Electrons in Ag2HgSnSe2S2 (space group C2) was studied in HSE06 with spin–orbit coupling, where its Seebeck coefficient at 600 K (doping 1e+18 per cm³) equals -309 μV/K, its Seebeck coefficient at 600 K (doping 1e+19 per cm³) equals -138 μV/K and its Seebeck coefficient at 600 K (doping 1e+20 per cm³) equals -47 μV/K.

CaMg2Sb2 (space group P-3m1) was studied in r2SCAN and r2SCAN+rVV10, where its static dielectric constant equals 14.6.